First-principles data

PBEsol predicts that Ba₂Zn₂PSbO (space group Cm) (in the unit cell of Ba₂Zn₂PAsO) (remark: doubtful: the gap is so narrow that the bands may be inverted) has an average electron effective mass of 0.20 m_0.